DFT results

r2SCAN, with independent particles gives K2NiF4-type RuBa2O4 a k_film(193 nm) of 1.28 and a refractive index n of the film at 193 nm of 2.11.